{"compound": "(001)-oriented SnZrO3 surface", "space_group": "Pbam, No. 55", "system": "against: GaAs", "method": "band alignment (HSE06, as a correction to r²SCAN)", "barrier for electrons from GaAs by HSE06 [eV]": 2.02, "barrier for holes from GaAs by HSE06 [eV]": -0.17, "limiting barrier from GaAs by HSE06 [eV]": -0.17}